DFT results

When Cl3CrRb [#15] is calculated with r2SCAN (remark: not the ground state), the ΔEf is -1.8 eV per atom.
When TiMnRuAl [F-43m] is calculated with HSE06 (remark: doubtful: it includes the strain energy of another functional's geometry), the ΔEf is -0.5 eV per atom.
When CoPt3 [#139] is calculated with WC (remark: doubtful: it includes the strain energy of another functional's geometry), the ΔEf is 0.0 eV per atom.
We ran r2SCAN on Mo2Ni3P3W [#38] and found that its ΔEf is -0.5 eV per atom.
When La2SbSe [#166] is calculated with LDA (remark: doubtful: it includes the strain energy of another functional's geometry), the ΔEf is -1.6 eV per atom.
When IrO4W [#109] is calculated with r2SCAN, the ΔEf is -1.5 eV per atom.
We ran LDA on CaScTaIr2 [I-4m2] (remark: doubtful: it includes the strain energy of another functional's geometry) and found that its ΔEf is -0.6 eV per atom.
We ran r2SCAN on HfMn5O6 [#174] (remark: not the ground state) and found that its ΔEf is -1.9 eV per atom.
We ran PBEsol on Ru3Pt5 [P4/mmm] and found that its ΔEf is 0.0 eV per atom.
When Se8SnTi2Zr [#10] is calculated with LDA (remark: doubtful: it includes the strain energy of another functional's geometry), the ΔEf is -1.0 eV per atom.
When MnSn4Te5 [#79] is calculated with revTPSS (remark: doubtful: it includes the strain energy of another functional's geometry), the ΔEf is -0.3 eV per atom.
When Al2Se4Te [#87] is calculated with PBEsol+D3(BJ), the ΔEf is -0.6 eV per atom.
We ran PBEsol on MoNbTa2W6 [#38] and found that its ΔEf is -0.1 eV per atom.
When MnPtSe4 [#12] is calculated with r2SCAN (remark: not the ground state; doubtful: it includes the strain energy of another functional's geometry), the ΔEf is -0.5 eV per atom.
We ran r2SCAN on Ag3Ni5 [#69] (remark: doubtful: it includes the strain energy of another functional's geometry) and found that its ΔEf is 0.3 eV per atom.
We ran SevenNet-l3i5 (machine-learned potential) on Au2CaIn [#194] and found that its ΔEf is -0.6 eV per atom.